Relaxed structures from a DFT study of C2H6 adsorbed on a free monolayer of WS2

They can include metastable forms and reference structures, such as a clean host or a free molecule. Learned potentials proposed many of the starting structures, and made any amorphous part.

A slab (C2H6S32W16), relaxed in r2SCAN+rVV10 with the first atom held:
56
Lattice="12.6823 0 0 -6.3411 10.9832 0 0 0 24" pbc="T T F"
S 1.585 0.915 5
S 4.756 0.914 5
S 7.926 0.915 5
S 11.097 0.915 5
S 0 3.66 5
S 3.17 3.66 4.999
S 6.34 3.66 4.999
S 9.511 3.66 4.998
S -1.585 6.406 5
S 1.585 6.407 5
S 4.755 6.407 5
S 7.926 6.407 4.999
S -3.17 9.152 5
S 0 9.152 5.001
S 3.17 9.152 5
S 6.341 9.152 4.999
W 0 1.83 6.563
W 3.171 1.83 6.562
W 6.341 1.83 6.562
W 9.511 1.831 6.561
W -1.586 4.575 6.561
W 1.585 4.576 6.561
W 4.755 4.576 6.562
W 7.925 4.576 6.559
W -3.171 7.321 6.562
W 0 7.321 6.563
W 3.17 7.322 6.562
W 6.341 7.322 6.562
W -4.756 10.067 6.561
W -1.585 10.067 6.563
W 1.585 10.068 6.563
W 4.756 10.067 6.561
S 1.587 0.914 8.123
S 4.756 0.915 8.124
S 7.927 0.916 8.125
S 11.096 0.913 8.123
S 0 3.662 8.124
S 3.17 3.66 8.124
S 6.341 3.661 8.123
S 9.509 3.662 8.121
S -1.586 6.405 8.125
S 1.585 6.406 8.125
S 4.756 6.406 8.124
S 7.926 6.406 8.123
S -3.171 9.152 8.124
S 0 9.152 8.125
S 3.171 9.152 8.125
S 6.341 9.152 8.124
H 0.077 1.784 10.569
H 10.275 2.169 10.881
H -1.541 3.701 10.907
C 11.016 2.752 11.433
C -0.347 2.004 11.552
H -0.474 1.052 12.072
H 0.394 2.587 12.102
H 10.594 2.974 12.415

A slab (C2H6S32W16), relaxed in r2SCAN+rVV10 with the first atom held:
56
Lattice="12.6823 0 0 -6.3411 10.9832 0 0 0 24" pbc="T T F"
S 1.585 0.915 5
S 4.756 0.916 5
S 7.926 0.916 5
S 11.097 0.916 4.999
S 0.001 3.66 4.999
S 3.171 3.661 5
S 6.341 3.661 5
S 9.511 3.661 5
S -1.585 6.407 4.999
S 1.586 6.406 4.999
S 4.756 6.407 5
S 7.927 6.407 5
S -3.171 9.152 5
S 0 9.153 4.998
S 3.17 9.152 4.999
S 6.341 9.152 4.999
W 0 1.83 6.562
W 3.171 1.83 6.562
W 6.341 1.831 6.562
W 9.512 1.831 6.562
W -1.585 4.576 6.561
W 1.585 4.576 6.562
W 4.756 4.576 6.563
W 7.927 4.577 6.562
W -3.17 7.322 6.563
W 0.001 7.322 6.561
W 3.171 7.322 6.562
W 6.341 7.323 6.562
W -4.756 10.068 6.562
W -1.585 10.068 6.561
W 1.585 10.068 6.561
W 4.755 10.068 6.56
S 1.585 0.914 8.125
S 4.756 0.915 8.124
S 7.926 0.915 8.124
S 11.097 0.915 8.124
S 0 3.661 8.124
S 3.17 3.661 8.125
S 6.342 3.661 8.125
S 9.512 3.662 8.124
S -1.583 6.406 8.122
S 1.585 6.407 8.124
S 4.756 6.408 8.125
S 7.926 6.407 8.125
S -3.169 9.154 8.123
S 0 9.152 8.124
S 3.171 9.153 8.123
S 6.338 9.153 8.122
H -3.068 7.181 10.546
H -4.71 9.111 10.76
H 7.214 7.583 11.194
C -3.319 7.623 11.512
C -4.686 8.29 11.479
H -2.531 8.339 11.757
H -3.283 6.823 12.254
H -4.954 8.7 12.455

A slab (C2H6S32W16), relaxed in r2SCAN+rVV10 with the first atom held:
56
Lattice="12.6823 0 0 -6.3411 10.9832 0 0 0 24" pbc="T T F"
S 1.585 0.915 5
S 4.755 0.915 4.999
S 7.926 0.915 4.999
S 11.096 0.915 5
S 0 3.661 4.999
S 3.17 3.661 5
S 6.34 3.661 4.998
S 9.511 3.661 4.998
S -1.586 6.408 4.999
S 1.584 6.406 4.999
S 4.756 6.406 4.999
S 7.926 6.408 4.999
S -3.171 9.153 5
S -0.001 9.153 4.999
S 3.17 9.152 4.999
S 6.34 9.153 5
W -0.001 1.831 6.562
W 3.17 1.831 6.562
W 6.34 1.831 6.561
W 9.511 1.831 6.563
W -1.586 4.577 6.56
W 1.585 4.576 6.562
W 4.755 4.576 6.561
W 7.926 4.577 6.56
W -3.171 7.322 6.562
W 0 7.322 6.561
W 3.17 7.321 6.56
W 6.34 7.322 6.562
W -4.757 10.068 6.562
W -1.586 10.068 6.562
W 1.585 10.068 6.561
W 4.755 10.068 6.562
S 1.585 0.915 8.125
S 4.756 0.915 8.124
S 7.924 0.915 8.123
S 11.097 0.915 8.124
S -0.002 3.661 8.124
S 3.17 3.661 8.124
S 6.341 3.661 8.124
S 9.511 3.664 8.122
S -1.586 6.407 8.123
S 1.585 6.407 8.123
S 4.755 6.407 8.124
S 7.926 6.407 8.123
S -3.171 9.152 8.124
S 0 9.153 8.124
S 3.17 9.151 8.122
S 6.34 9.153 8.125
H 3.12 10.853 10.615
H 8.575 2.228 10.89
H 10.335 2.222 10.933
C 9.441 1.874 11.454
C 9.433 0.358 11.591
H 8.535 0.009 12.104
H 10.297 0.005 12.157
H 9.418 2.362 12.43

A slab (C2H6S32W16), relaxed in r2SCAN+rVV10 with the first atom held:
56
Lattice="12.6823 0 0 -6.3411 10.9832 0 0 0 24" pbc="T T F"
S 1.585 0.915 5
S 4.756 0.915 5.001
S 7.926 0.914 5
S 11.097 0.914 5
S 0 3.66 5
S 3.17 3.66 5
S 6.34 3.66 5
S 9.512 3.66 4.998
S -1.586 6.406 4.999
S 1.585 6.406 5
S 4.754 6.405 4.999
S 7.927 6.406 4.997
S -3.171 9.152 5
S 0 9.152 5
S 3.17 9.152 5
S 6.341 9.153 4.999
W 0 1.83 6.562
W 3.17 1.83 6.563
W 6.341 1.83 6.563
W 9.511 1.829 6.561
W -1.585 4.575 6.561
W 1.585 4.575 6.562
W 4.756 4.576 6.562
W 7.926 4.575 6.56
W -3.171 7.322 6.561
W 0 7.321 6.562
W 3.17 7.321 6.562
W 6.34 7.322 6.559
W -4.756 10.067 6.562
W -1.586 10.067 6.562
W 1.585 10.067 6.563
W 4.756 10.067 6.562
S 1.585 0.914 8.124
S 4.756 0.914 8.125
S 7.927 0.915 8.125
S 11.096 0.914 8.124
S -0.001 3.66 8.124
S 3.171 3.66 8.125
S 6.342 3.661 8.125
S 9.512 3.66 8.123
S -1.586 6.405 8.124
S 1.585 6.406 8.125
S 4.757 6.407 8.124
S 7.923 6.407 8.119
S -3.171 9.152 8.124
S -0.001 9.151 8.125
S 3.17 9.152 8.125
S 6.341 9.151 8.124
H 8.354 5.023 10.701
H -3.006 7.197 10.657
H 8.049 7.458 11.277
C -3.687 6.95 11.475
C 8.805 5.446 11.602
H 9.758 4.935 11.759
H 8.153 5.196 12.441
H -3.267 7.377 12.388
